We ran LDA on La2RuMnO6 (Fm-3m) and found that its magnetic moment per atom is 0.39 μ_B/atom.